DFT results

Calculations on Ge1 O8 Si2 Sn1 in Imm2, #44 with r²SCAN yield a lattice constant a of 6.147 Å, a lattice constant b of 6.307 Å, a lattice constant c of 5.740 Å, a density of 5.604 g/cm³ and a mean distance to the nearest neighbour of 1.802 Å. Calculations on Ge1 O4 Si1 in Cmmm, #65 with GGA-PBEsol yield a lattice constant a of 6.062 Å, a lattice constant b of 6.129 Å, a lattice constant c of 2.785 Å, a density of 5.286 g/cm³, a mean distance to the nearest neighbour of 1.809 Å and a shortest distance from Ge to its first shell of neighbours of 1.859 Å. With PBE+U, we obtain for Cr1 I2 O7 in Cmcm, #63 a lattice constant a of 10.43 Å, a lattice constant b of 8.366 Å and a lattice constant c of 7.137 Å. Calculations on C2 Ge1 Si3 in Cmc21, #36 with GGA-PBEsol yield a lattice constant a of 3.034 Å, a lattice constant b of 20.40 Å, a lattice constant c of 5.069 Å, a density of 3.829 g/cm³, a mean distance to the nearest neighbour of 1.977 Å and a shortest distance from C to its first shell of neighbours of 1.870 Å. Calculations on Ga3 In1 Se3 Te1 in P3m1, #156 (+2% [11-20] uniaxial strain) with PBE+D3(BJ) yield a lattice constant a of 3.904 Å, a lattice constant c of 16.32 Å, a density of 5.241 g/cm³, a mean distance to the nearest neighbour of 2.544 Å, a shortest distance from In to its first shell of neighbours of 2.615 Å and a longest distance from In to its first shell of neighbours of 2.788 Å. Calculations on Ga5 Ti1 V1 in Pmc21, #26 ((010) biaxial strain, ε = -1%) with r²SCAN yield a lattice constant a of 2.695 Å, a lattice constant b of 9.038 Å, a lattice constant c of 8.910 Å, a density of 6.848 g/cm³, a mean distance to the nearest neighbour of 2.656 Å and a shortest distance from V to its first shell of neighbours of 2.628 Å. Calculations on ZnCdTe2 in P-4m2 (+3.6% biaxial strain in the (001) plane) with DFT-LDA yield a lattice constant a of 4.513 Å, a lattice constant c of 5.934 Å, a density of 5.949 g/cm³, a mean distance to the nearest neighbour of 2.669 Å, a shortest distance from Te to its first shell of neighbours of 2.636 Å and a longest distance from Te to its first shell of neighbours of 2.768 Å. With GGA-PBEsol, we obtain for Bi1 Ge2 Sb3 Te8 in Cm, #8 (-0.8% [100] uniaxial strain) a lattice constant a of 13.28 Å, a lattice constant b of 6.021 Å, a lattice constant c of 12.22 Å, a density of 6.497 g/cm³, a mean distance to the nearest neighbour of 2.825 Å and a shortest distance from Ge to its first shell of neighbours of 2.723 Å. With GGA-PBE, we obtain for Ba2SrTi3O9 in Pmm2 (-3.6% uniaxial strain along [001]) a lattice constant a of 4.008 Å, a lattice constant b of 12.02 Å, a lattice constant c of 3.998 Å, a density of 5.603 g/cm³, a mean distance to the nearest neighbour of 2.099 Å and a shortest distance from Sr to its first shell of neighbours of 2.701 Å. Calculations on Hf1 O8 Ti3 in Pmmm, #47 with r²SCAN yield a lattice constant a of 3.034 Å, a lattice constant b of 6.573 Å, a lattice constant c of 6.596 Å, a density of 5.683 g/cm³, a mean distance to the nearest neighbour of 1.970 Å and a shortest distance from Ti to its first shell of neighbours of 1.937 Å. With GGA-PBE, we obtain for Hf2 V1 Zr1 in Imm2, #44 ((001) biaxial strain, ε = -1%) a lattice constant a of 3.347 Å, a lattice constant b of 9.745 Å, a lattice constant c of 5.007 Å, a density of 10.15 g/cm³, a mean distance to the nearest neighbour of 2.796 Å and a shortest distance from Hf to its first shell of neighbours of 2.776 Å. With DFT-LDA, we obtain for Ag1 As1 I1 In1 in R3m, #160 ((11-20) biaxial strain, ε = -3%) a lattice constant a of 4.249 Å, a lattice constant c of 21.52 Å, a density of 6.107 g/cm³, a mean distance to the nearest neighbour of 2.556 Å, a shortest distance from As to its first shell of neighbours of 2.458 Å and a longest distance from As to its first shell of neighbours of 2.587 Å. Calculations on Co2 Ni3 Si10 in R-3m, #166 (+0.5% [0001] uniaxial strain) with GGA-PBEsol yield a lattice constant a of 3.770 Å, a lattice constant c of 46.53 Å, a density of 5.000 g/cm³, a mean distance to the nearest neighbour of 2.292 Å, a shortest distance from Ni to its first shell of neighbours of 2.305 Å and a longest distance from Ni to its first shell of neighbours of 2.381 Å. With GGA-PBE, we obtain for Al3B5N4P4 in Cm a lattice constant a of 12.62 Å, a lattice constant b of 2.825 Å, a lattice constant c of 11.21 Å, a density of 2.711 g/cm³, a mean distance to the nearest neighbour of 1.719 Å and a β of the conventional cell of 105.2 °. When PbSnO3 (phase not stated) is measured, the density is 8.1 g/cm³. Calculations on PbSnO3 (lead metastannate) in R32, #155 with GGA-PBE yield a lattice constant a of 5.964 Å, a lattice constant c of 15.05 Å, a density of 8.038 g/cm³ and a mean distance to the nearest neighbour of 2.187 Å. Calculations on GeSi3O8 in Pmmm (+0.8% biaxial strain in the (001) plane) with GGA-PBEsol yield a lattice constant a of 2.756 Å, a lattice constant b of 6.052 Å, a lattice constant c of 6.019 Å, a density of 4.713 g/cm³, a mean distance to the nearest neighbour of 1.798 Å and a shortest distance from O to its first shell of neighbours of 1.776 Å. Calculations on Ru5 Ti1 W4 in P4/mmm, #123 ((001) biaxial strain, ε = +1.6%) with r²SCAN yield a lattice constant a of 2.915 Å, a lattice constant c of 17.60 Å, a density of 14.30 g/cm³, a mean distance to the nearest neighbour of 2.695 Å, a shortest distance from W to its first shell of neighbours of 2.731 Å and a longest distance from W to its first shell of neighbours of 2.915 Å. Calculations on Hf1 O8 Zr3 in Pmm2, #25 ((100) biaxial strain, ε = +1.6%) with r²SCAN yield a lattice constant a of 3.550 Å, a lattice constant b of 7.298 Å, a lattice constant c of 5.295 Å, a density of 7.022 g/cm³, a mean distance to the nearest neighbour of 2.061 Å and a shortest distance from Hf to its first shell of neighbours of 2.043 Å. With GGA-PBEsol, we obtain for O6 Sn1 Ti2 in C2, #5 ((001) biaxial strain, ε = +1.5%) a lattice constant a of 10.01 Å, a lattice constant b of 5.641 Å, a lattice constant c of 6.177 Å, a density of 2.957 g/cm³, a mean distance to the nearest neighbour of 1.819 Å and a shortest distance from Ti to its first shell of neighbours of 1.802 Å. With GGA-PBE, we obtain for As2 Co1 Mn1 in Pmn21, #31 (under 4 GPa pressure) a lattice constant a of 3.401 Å, a lattice constant b of 5.347 Å, a lattice constant c of 5.916 Å, a density of 8.141 g/cm³, a mean distance to the nearest neighbour of 2.326 Å and a shortest distance from Co to its first shell of neighbours of 2.333 Å. As measured, ZnSe (P63mc) has a = 3.98, c = 6.53 Å (wurtzite) and a density of 5.266 g/cm³ (wurtzite). With GGA-PBEsol, we obtain for wurtzite ZnSe in P63mc a lattice constant a of 3.976 Å, a lattice constant c of 6.534 Å, a density of 5.359 g/cm³ and a mean distance to the nearest neighbour of 2.439 Å. Calculations on Cu2 Hf1 Mg1 O4 in P-3m1, #164 with GGA-PBEsol yield a lattice constant a of 3.264 Å, a lattice constant c of 11.04 Å, a density of 6.418 g/cm³ and a mean distance to the nearest neighbour of 1.863 Å. With GGA-PBEsol, we obtain for Al3GaP4 in P-43m a lattice constant a of 5.464 Å, a density of 2.795 g/cm³ and a mean distance to the nearest neighbour of 2.365 Å. Calculations on Ge1 In2 O7 Si1 in Cm, #8 (+1.5% [100] uniaxial strain) with GGA-PBEsol yield a lattice constant a of 6.699 Å, a lattice constant b of 8.728 Å, a lattice constant c of 4.832 Å, a density of 5.323 g/cm³, a mean distance to the nearest neighbour of 1.764 Å and a shortest distance from O to its first shell of neighbours of 1.618 Å.